DFT results

formula	space group	case	theory	remark	substitutional energy [eV]
Ge5Si	#157	indium atom occupying a silicon lattice site, 1 in 6	DFT-PBEsol	doubtful	0.6
Hf5Si3	#162	barium atom occupying a hafnium lattice site (15-fold site), 1 in 30	DFT-r2SCAN	-	4.0
Hf2ZrS3Se3	#146	bismuth atom occupying a zirconium lattice site, 1 in 4	r2SCAN+rVV10	-	4.9
scheelite hafnium germanate	-	lanthanum atom occupying a hafnium lattice site, 1 in 4	r2SCAN+D3(BJ)-ATM	doubtful: it includes the strain energy of another functional's geometry	3.7
LiMn3S4F2	#164	phosphorus atom occupying a sulfur lattice site (3-fold site), 1 in 12	DFT-HSE06	doubtful: it includes the strain energy of another functional's geometry	1.7
In6NP3As2	Pm	Sn substituting for In (site 2 of 6), 1 in 12	MACE-MPA-0 (machine-learned potential)	-	0.4
Cu2Al3	#164	vanadium atom occupying an aluminum lattice site (11-fold site), 1 in 18	DFT-r2SCAN	doubtful	0.5
ordered Sn0.5Ge1.5SiN4	#166	antimony atom occupying a silicon lattice site, 1 in 4	DFT-HSE06	doubtful: it includes the strain energy of another functional's geometry	5.1
1T-TiSe2	P-3m1	Ir substituting for Ti, 1 in 9	TM	doubtful: it includes the strain energy of another functional's geometry	2.8
Zr2PdNiCu2In2	#115	silver atom occupying a nickel lattice site, 1 in 4	DFT-HSE06	-	0.7
TaW3	P4/mmm	Zr substituting for Ta, 1 in 8	rev-vdW-DF2	doubtful: it includes the strain energy of another functional's geometry	0.7
KAuBr6	#2	cesium atom occupying a potassium lattice site, 1 in 4	vdW-DF	doubtful: it includes the strain energy of another functional's geometry	-0.4